Simulation summary

compound; space group; functional; result
hexagonal Lu3NiGa5; P-62m; r²SCAN; "stiffness coefficient c11 177 GPa; stiffness coefficient c12 52.2 GPa; stiffness coefficient c13 62.8 GPa; stiffness coefficient c33 180 GPa; stiffness coefficient c44 94.8 GPa"
tetragonal SrCa2BiP; P4/mmm; r2SCAN+rVV10 shifted to the HSE06 gap; "n(0) 3.50; ion-clamped dielectric constant 12.3; real refractive index (589 nm) 3.63; birefringence in the long-wavelength limit 0.293; birefringence at a wavelength of 589 nm 0.231; E_onset (direct absorption, α = 1/μm) 0.49 eV"